Simulation summary

## Ni(CH2CHCH2)Cp adsorbed on Ni-terminated δ-Ni2Si(100) (axes b < a < c)
detailed balance with unit sticking on RPBE//rev-vdW-DF2 results
remark: the same calculation in rev-vdW-DF2 missed its lab check on binding energies
log10 of the desorption rate constant in s⁻¹ (200 °C): 5.2
log10 of the desorption rate constant in s⁻¹ (300 °C): 7.6
log10 of the desorption rate constant in s⁻¹ (400 °C): 9.2

## SiH3Cl adsorbed on W(110)
detailed balance with unit sticking on r2SCAN+rVV10//rev-vdW-DF2 results
remark: the same calculation in rev-vdW-DF2 missed its lab check on binding energies; some starts fell apart, so it may be short-lived
log10 of the desorption rate constant in s⁻¹ (200 °C): -17.6
log10 of the desorption rate constant in s⁻¹ (300 °C): -11.6
log10 of the desorption rate constant in s⁻¹ (400 °C): -7.5

## Ni(iPr-dad)2 adsorbed on Al/Ni-terminated NiAl(110), iPr-dad: 1,4-diisopropyl-1,4-diazabutadiene
detailed balance with unit sticking on optB88-vdW//rev-vdW-DF2 results
remark: the same calculation in rev-vdW-DF2 missed its lab check on binding energies
log10 of the desorption rate constant in s⁻¹ (200 °C): 4.4
log10 of the desorption rate constant in s⁻¹ (300 °C): 6.8
log10 of the desorption rate constant in s⁻¹ (400 °C): 8.5

## HF adsorbate on Rh(111)
detailed balance with unit sticking on optB88-vdW//rev-vdW-DF2 results
remark: the same calculation in rev-vdW-DF2 missed its lab check on binding energies
log10 of the desorption rate constant in s⁻¹ (200 °C): 11.4
log10 of the desorption rate constant in s⁻¹ (300 °C): 11.6
log10 of the desorption rate constant in s⁻¹ (400 °C): 11.8

## CH3NCH2 on the Al-terminated (110) surface of Al3Ta
detailed balance with unit sticking on rev-vdW-DF2 results
remark: this method missed its lab check on binding energies
log10 of the desorption rate constant in s⁻¹ (200 °C): 1.8
log10 of the desorption rate constant in s⁻¹ (300 °C): 4.6
log10 of the desorption rate constant in s⁻¹ (400 °C): 6.5

## CH3NCCH2 on the Si-terminated IrSi(011) surface (axes b < a < c)
detailed balance with unit sticking on optB88-vdW//rev-vdW-DF2 results
remark: the same calculation in rev-vdW-DF2 missed its lab check on binding energies
log10 of the desorption rate constant in s⁻¹ (200 °C): -6.6
log10 of the desorption rate constant in s⁻¹ (300 °C): -2.2
log10 of the desorption rate constant in s⁻¹ (400 °C): 0.9

## CF4 adsorbed on Ir(111)
detailed balance with unit sticking on rev-vdW-DF2 results
remark: this method missed its lab check on binding energies
log10 of the desorption rate constant in s⁻¹ (200 °C): 13.4
log10 of the desorption rate constant in s⁻¹ (300 °C): 13.5
log10 of the desorption rate constant in s⁻¹ (400 °C): 13.5

## SiF2 adsorbed at the Ru/Si-terminated (110) face of CsCl-type RuSi
detailed balance with unit sticking on RPBE//rev-vdW-DF2 results
remark: the same calculation in rev-vdW-DF2 missed its lab check on binding energies
log10 of the desorption rate constant in s⁻¹ (200 °C): -1.8
log10 of the desorption rate constant in s⁻¹ (300 °C): 1.4
log10 of the desorption rate constant in s⁻¹ (400 °C): 3.6

## CH2NH adsorbed on Al-terminated RuAl(100)
detailed balance with unit sticking on optB88-vdW//rev-vdW-DF2 results
remark: the same calculation in rev-vdW-DF2 missed its lab check on binding energies
log10 of the desorption rate constant in s⁻¹ (200 °C): -1.2
log10 of the desorption rate constant in s⁻¹ (300 °C): 2.1
log10 of the desorption rate constant in s⁻¹ (400 °C): 4.4

## CO on the Si-terminated (111) surface of CoSi2
detailed balance with unit sticking on rev-vdW-DF2 results
remark: this method missed its lab check on binding energies
log10 of the desorption rate constant in s⁻¹ (200 °C): 0.5
log10 of the desorption rate constant in s⁻¹ (300 °C): 3.1
log10 of the desorption rate constant in s⁻¹ (400 °C): 5.0

## SiF2 adsorbed on Co/Si-terminated CoSi(100)
detailed balance with unit sticking on RPBE//rev-vdW-DF2 results
remark: the same calculation in rev-vdW-DF2 missed its lab check on binding energies
log10 of the desorption rate constant in s⁻¹ (200 °C): -1.0
log10 of the desorption rate constant in s⁻¹ (300 °C): 1.9
log10 of the desorption rate constant in s⁻¹ (400 °C): 4.0

## SiH3N(CH3)2 adsorbed on Mo/Si-terminated tetragonal MoSi2(110)
detailed balance with unit sticking on rev-vdW-DF2 results
remark: this method missed its lab check on binding energies; some starts fell apart, so it may be short-lived
log10 of the desorption rate constant in s⁻¹ (200 °C): -0.5
log10 of the desorption rate constant in s⁻¹ (300 °C): 2.7
log10 of the desorption rate constant in s⁻¹ (400 °C): 5.0